{"compound": "H6InGaN2F6", "space_group": "Cm", "system": "+1% biaxial strain in the (001) plane", "method": "DFT-r2SCAN", "energy relative to the unstrained cell [meV/atom]": 0.099, "mean in-plane stress, positive in tension [GPa]": 0.609}
{"compound": "In7P3As3Sb", "space_group": "Imm2", "system": "+2.25% shear strain between [100] and [001]", "method": "GFN1-xTB (tight binding)", "energy relative to the unstrained cell [meV/atom]": -3.054, "shear stress [GPa]": 0.379}
{"compound": "AlAu₃O₆", "space_group": "C2/m, monoclinic", "system": "+1% uniaxial strain along [010], other dimensions held", "method": "DFT-r2SCAN", "energy relative to the unstrained cell [meV/atom]": 1.025, "uniaxial stress, positive in tension [GPa]": 3.098}
{"compound": "IrGa₄Al", "space_group": "I4/mcm, tetragonal", "system": "-1.2% biaxial strain in the (001) plane", "method": "PET-MAD-S 1.6 (machine-learned potential)", "energy relative to the unstrained cell [meV/atom]": 3.034, "mean in-plane stress, positive in tension [GPa]": -2.501}
{"compound": "hexagonal lanthanum oxide", "space_group": "P-3m1, trigonal", "system": "+1% uniaxial strain along [11-20]", "method": "DFT-PBEsol", "energy relative to the unstrained cell [meV/atom]": 0.434, "uniaxial stress, positive in tension [GPa]": 0.929}
{"compound": "TaAs", "space_group": "I41md", "system": "+5.4% shear strain between [110] and [001]", "method": "PET-OMAD-S (machine-learned potential)", "energy relative to the unstrained cell [meV/atom]": 13.82, "shear stress [GPa]": 4.813}
{"compound": "RbSc5Te4Se4", "space_group": "Cm", "system": "+2.4% biaxial strain in the (001) plane", "method": "DFT-PBEsol", "energy relative to the unstrained cell [meV/atom]": 6.588, "mean in-plane stress, positive in tension [GPa]": 1.588}
{"compound": "Al2InGa5As7Sb", "space_group": "Pm", "system": "+1% uniaxial strain along [001]", "method": "DFT-r2SCAN", "energy relative to the unstrained cell [meV/atom]": 0.822, "uniaxial stress, positive in tension [GPa]": 1.136}
{"compound": "C4H10N2O4", "space_group": "Pccn", "system": "-1% biaxial strain in the (010) plane", "method": "PET-MAD-S 1.6+D3(BJ) (machine-learned potential)", "energy relative to the unstrained cell [meV/atom]": 0.156, "mean in-plane stress, positive in tension [GPa]": -0.272}
{"compound": "chlorothiazide form I (C₇H₆ClN₃O₄S₂)", "system": "+1.5% biaxial strain in the (001) plane, other dimensions held", "method": "r2SCAN+D3(BJ)", "energy relative to the unstrained cell [meV/atom]": 0.452, "mean in-plane stress, positive in tension [GPa]": 0.527}
{"compound": "PtN2", "space_group": "Pa-3", "system": "-1.6% biaxial strain in the (001) plane", "method": "DFT-PBEsol", "energy relative to the unstrained cell [meV/atom]": 14.13, "mean in-plane stress, positive in tension [GPa]": -15.23}
{"compound": "InGa₃PSb₃", "space_group": "Amm2, orthorhombic", "system": "+1.5% biaxial strain in the (100) plane", "method": "DFT-PBEsol", "energy relative to the unstrained cell [meV/atom]": 3.981, "mean in-plane stress, positive in tension [GPa]": 1.623}
{"compound": "NiIrGe₂", "space_group": "P2₁/c, monoclinic", "system": "-1.5% biaxial strain in the (001) plane", "method": "PET-OMat-S (machine-learned potential)", "energy relative to the unstrained cell [meV/atom]": 4.610, "mean in-plane stress, positive in tension [GPa]": -3.424}
{"compound": "LiSmPd2P2", "space_group": "P-3m1", "system": "-1.2% uniaxial strain along [1-100]", "method": "CHGNet 0.3.0 (machine-learned potential)", "energy relative to the unstrained cell [meV/atom]": 0.409, "uniaxial stress, positive in tension [GPa]": -0.690}
{"compound": "TiCo₆Al₆", "space_group": "Immm, orthorhombic", "system": "+1% biaxial strain in the (001) plane", "method": "SevenNet-l3i5 (machine-learned potential)", "energy relative to the unstrained cell [meV/atom]": 2.096, "mean in-plane stress, positive in tension [GPa]": 2.573}
{"compound": "y-yttrium disilicate", "system": "-1% biaxial strain in the (010) plane", "method": "MACE-MPA-0 (machine-learned potential)", "energy relative to the unstrained cell [meV/atom]": 1.408, "mean in-plane stress, positive in tension [GPa]": -1.685}
{"compound": "NaMg₂AlSeS₃", "space_group": "Cm, monoclinic", "system": "-2% biaxial strain in the (010) plane", "method": "DFT-r2SCAN", "energy relative to the unstrained cell [meV/atom]": 2.830, "mean in-plane stress, positive in tension [GPa]": -0.945}
{"compound": "Ca3YNP2", "space_group": "Immm", "system": "-0.75% uniaxial strain along [001]", "method": "PET-OMat-S+D3(BJ) (machine-learned potential)", "energy relative to the unstrained cell [meV/atom]": 0.552, "uniaxial stress, positive in tension [GPa]": -1.076}
{"compound": "rhombohedral cadmium metastannate", "system": "+2% uniaxial strain along [11-20]", "method": "DFT (LDA)", "energy relative to the unstrained cell [meV/atom]": 2.845, "uniaxial stress, positive in tension [GPa]": 3.640}
{"compound": "Sc₄Au₃Cu", "space_group": "P4/mmm, tetragonal", "system": "+1.5% biaxial strain in the (001) plane, other dimensions held", "method": "DFT-r2SCAN", "remark": "doubtful", "energy relative to the unstrained cell [meV/atom]": 6.022}
{"compound": "BaCaMnO₄", "space_group": "I4mm, tetragonal", "system": "+1.5% uniaxial strain along [001]", "method": "MACE-MPA-0 (machine-learned potential)", "energy relative to the unstrained cell [meV/atom]": 0.709, "uniaxial stress, positive in tension [GPa]": 1.026}
{"compound": "Hf₃ZrNi₄Ga₂Sb₂", "space_group": "C2, monoclinic", "system": "-2.4% uniaxial strain along [001]", "method": "SevenNet-0 (machine-learned potential)", "energy relative to the unstrained cell [meV/atom]": 4.709, "uniaxial stress, positive in tension [GPa]": -3.499}
{"compound": "calcium scandate", "space_group": "Pnma, orthorhombic", "system": "+5.4% shear strain between [100] and [010]", "method": "PET-OMat-S (machine-learned potential)", "energy relative to the unstrained cell [meV/atom]": 7.452, "shear stress [GPa]": 3.636}
{"compound": "CuGaTi₂O₆", "space_group": "R3, rhombohedral", "system": "-3.6% biaxial strain in the (10-10) plane, other dimensions held", "method": "MACE-MPA-0 (machine-learned potential)", "energy relative to the unstrained cell [meV/atom]": 35.62, "mean in-plane stress, positive in tension [GPa]": -16.28}